Ag2Ga3In (R-3m) by r2SCAN meta-GGA => unscreened intraband plasma energy 6.96 eV, minimum principal-axis bare plasma energy ħω_p,min 6.28 eV, lowest plasmon frequency 11.62 eV, quasi-static Q_LSPR (−ε_1/ε_2) at 633 nm 1.5, percentage of solar radiation absorbed by an opaque slab 16 %, T_vis of a 10 nm film 14 %
YPd2Sn (P63/mmc) by r2SCAN meta-GGA => plasma energy 5.02 eV, v_F,rms 6.56 ×10⁵ m/s, figure of merit ρ_0λ 13.5 ×10⁻¹⁶ Ω m², smallest intraband plasma frequency 3.61 eV, max. plasma freq. 5.59 eV, product of resistivity and electron mean free path along the most favourable axis 11.3 ×10⁻¹⁶ Ω m²